DFT results

Crystal, Space group, Method, Calculated absorption edge offset above E_g [eV], Photon energy hν at the 10 per micron onset of direct absorption [eV], Direct optical absorption coefficient α at λ = 589 nm [per μm], Ideal solar cell efficiency for a 0.5 μm thick absorber with direct absorption only [%]
ZnNiCoO9P2, "Pnma, #62", r2SCAN+U shifted to the HSE06 gap, 0.35, 2.14, 6.3, 21.2